Calculated properties

DFT-PBE run on CdHg3SeSTe2 (Cm) finished: density = 6.889 g/cm³, nearest-neighbor distance averaged over all atoms = 2.692 Å, a-axis lattice constant = 9.037 Å, lattice constant b = 9.033 Å, unit-cell edge length c = 6.380 Å, angle β between the conventional lattice vectors a and c = 90.16 degrees
DFT (LDA) run on scandium gallium indium oxide (ScGaIn2O6) (R3) finished: density = 6.468 g/cm³, nearest-neighbor distance averaged over all atoms = 2.010 Å, a-axis lattice constant = 5.277 Å, unit-cell edge length c = 14.06 Å, mean In–neighbor distance (6 nearest neighbors) = 2.171 Å
DFT-r2SCAN run on Ta12SnGeSi2 (Fm-3) finished: density = 14.55 g/cm³, nearest-neighbor distance averaged over all atoms = 2.645 Å, a-axis lattice constant = 10.34 Å, mean Ge–neighbor distance (12 nearest neighbors) = 2.835 Å, mean Sn–neighbor distance (12 nearest neighbors) = 2.954 Å
DFT-PBE run on lead hafnium titanium oxide (Pb2HfTiO6) (I4/m) finished: density = 9.199 g/cm³, nearest-neighbor distance averaged over all atoms = 2.137 Å, a-axis lattice constant = 5.710 Å, unit-cell edge length c = 8.159 Å, mean Pb–neighbor distance (12 nearest neighbors) = 2.870 Å
DFT-PBEsol run on SrCaBa2Zr4O12 (I4/mmm) finished: density = 5.558 g/cm³, nearest-neighbor distance averaged over all atoms = 2.237 Å, a-axis lattice constant = 5.875 Å, unit-cell edge length c = 16.61 Å, mean Sr–neighbor distance (12 nearest neighbors) = 2.908 Å, mean Ca–neighbor distance (12 nearest neighbors) = 2.900 Å
PBE+D3(BJ) run on Ta2Se4S (Cm) finished: density = 7.701 g/cm³, nearest-neighbor distance averaged over all atoms = 2.507 Å, a-axis lattice constant = 15.94 Å, lattice constant b = 3.455 Å, unit-cell edge length c = 5.808 Å, angle β between the conventional lattice vectors a and c = 106.8 degrees
PBE+D3(BJ) run on Sb4Se3STe2 (Pm) finished: density = 6.097 g/cm³, nearest-neighbor distance averaged over all atoms = 2.812 Å, a-axis lattice constant = 7.082 Å, lattice constant b = 4.087 Å, unit-cell edge length c = 9.797 Å, angle β between the conventional lattice vectors a and c = 103.8 degrees
DFT-PBEsol run on SnGe5C6 (P31m) finished: density = 6.142 g/cm³, nearest-neighbor distance averaged over all atoms = 1.988 Å, a-axis lattice constant = 5.670 Å, unit-cell edge length c = 5.378 Å, mean Sn–neighbor distance (4 nearest neighbors) = 2.148 Å, mean Ge–neighbor distance (4 nearest neighbors) = 1.983 Å